Computed values

Task: estimate the DFT-r2SCAN result for cubic Nb2MnFe (Fm-3m, #225).
Answer: largest spin moment within a sphere 1.79 μB

Task: estimate the DFT-r2SCAN result for orthorhombic Sc2ZrCo (Pnma, #62).
Answer: quadrupole coupling size (Zr) 18.2 MHz, highest NQR line (Zr) 5.29 MHz, field gradient Vzz (Co) 7.84 ×10²¹ V/m², field gradient's asymmetry (Co) 0.97, quadrupole coupling size (Co) 79.6 MHz and highest NQR line (Co) 15.4 MHz